{"formula": "beta-AgGaO2", "xc": "DFT-HSE06", "formation enthalpy [eV/atom]": -1.24}
{"formula": "Bi1 Cu1 I2 S1", "sg": "P3m1", "xc": "r2SCAN+rVV10", "formation enthalpy [eV/atom]": -0.37}
{"formula": "Hf3 N1 Sc1", "sg": "Pmn21", "xc": "DFT-r2SCAN", "formation enthalpy [eV/atom]": -0.81}
{"formula": "Sb4TeSe5", "sg": "C2/m", "xc": "r2SCAN+rVV10", "formation enthalpy [eV/atom]": -0.23}
{"formula": "Fe2 Hg1 O4", "sg": "Fd-3m", "xc": "r2SCAN+rVV10", "formation enthalpy [eV/atom]": -1.27}
{"formula": "Ir3 La6 O1", "sg": "Cmc21", "xc": "DFT-r2SCAN", "formation enthalpy [eV/atom]": -1.19}
{"formula": "Al1 Ca7", "sg": "Fm-3m", "xc": "DFT-r2SCAN", "formation enthalpy [eV/atom]": 0.06}
{"formula": "Ir3 Lu1 Sn2", "sg": "P6mm", "xc": "DFT-r2SCAN", "formation enthalpy [eV/atom]": -0.48}
{"formula": "B-V2O5", "sg": "C2/c", "experimental value": "V2O5 (Pmmn): formation enthalpy = -373 kcal/mol, or -2.31 eV/atom (298 K)", "xc": "r2SCANh", "formation enthalpy [eV/atom]": -2.42}
{"formula": "Ba1 La1 Li1 O6 Te1", "sg": "R3", "xc": "DFT-r2SCAN", "formation enthalpy [eV/atom]": -2.51}
{"formula": "Ba2 Ca13 O48 Tc2 Ti15", "sg": "P1", "xc": "DFT-r2SCAN", "formation enthalpy [eV/atom]": -3.27}
{"formula": "Ba1 O4 Tb2", "sg": "C2/m", "case": "NM calculation", "xc": "DFT-r2SCAN", "formation enthalpy [eV/atom]": -3.54}
{"formula": "B1 Be2 N4 P1", "sg": "C2221", "xc": "DFT-r2SCAN", "formation enthalpy [eV/atom]": -1.13}
{"formula": "Mn2 Si1", "sg": "C2/m", "xc": "DFT-r2SCAN", "formation enthalpy [eV/atom]": -0.31}
{"formula": "As1 Mo3", "sg": "Pm-3n", "xc": "DFT-r2SCAN", "formation enthalpy [eV/atom]": -0.02}
{"formula": "In2 Na2 Ru8 Sn5 Ta3", "sg": "P4/mmm", "xc": "r2SCAN+rVV10", "formation enthalpy [eV/atom]": -0.33}
{"formula": "H1 La1 O4 Se1 Y2", "sg": "R-3m", "xc": "r2SCAN+rVV10", "formation enthalpy [eV/atom]": -3.17}
{"formula": "Al1 W3", "sg": "P4/nmm", "xc": "DFT-PBEsol", "formation enthalpy [eV/atom]": -0.03}
{"formula": "Cl4 Cu1 Re1", "sg": "P63mc", "xc": "r2SCAN+rVV10", "formation enthalpy [eV/atom]": -0.78}
{"formula": "Bi8 Rh5", "sg": "C2/m", "xc": "r2SCAN+rVV10", "formation enthalpy [eV/atom]": -0.18}
{"formula": "Al2 Cr3 O12", "sg": "R-3", "xc": "DFT-r2SCAN", "formation enthalpy [eV/atom]": -2.20}
{"formula": "Ga1 Nd1 O12 Pb2 Sr1 Ti3", "sg": "P1", "xc": "DFT-r2SCAN", "formation enthalpy [eV/atom]": -2.85}
{"formula": "Ge6 Rh7 Tm4", "sg": "Im-3m", "xc": "DFT-r2SCAN", "formation enthalpy [eV/atom]": -1.04}
{"formula": "Al4 Gd3 N7 O4 Si2", "sg": "P4bm", "xc": "r2SCAN+rVV10", "formation enthalpy [eV/atom]": -2.19}
{"formula": "Cr2Zr2TiO12", "sg": "Pbcn", "xc": "DFT-r2SCAN", "formation enthalpy [eV/atom]": -2.67}
{"formula": "Pt2Ge", "sg": "I4/mmm", "xc": "DFT-r2SCAN", "formation enthalpy [eV/atom]": -0.43}
{"formula": "C3 O2 Zr4", "sg": "R-3m", "xc": "DFT-r2SCAN", "formation enthalpy [eV/atom]": -1.82}
{"formula": "Ag1 Al2 P1 S1 Se1", "sg": "C2", "xc": "DFT-HSE06", "formation enthalpy [eV/atom]": -0.78}
{"formula": "N8 Na2 Ta1 W5", "sg": "P3m1", "xc": "DFT-r2SCAN", "formation enthalpy [eV/atom]": -0.68}
{"formula": "α-GeSe", "experimental value": "formation enthalpy = -50.3 kJ/mol, or -0.26066 eV/atom (298.15 K)", "xc": "r2SCAN+D4", "formation enthalpy [eV/atom]": -0.22}
{"formula": "C1 Dy2 N2 O2", "sg": "P-3m1", "xc": "DFT-r2SCAN", "formation enthalpy [eV/atom]": -2.43}
{"formula": "K2Li4O3", "sg": "I4/mmm", "xc": "optB86b-vdW", "formation enthalpy [eV/atom]": -1.68}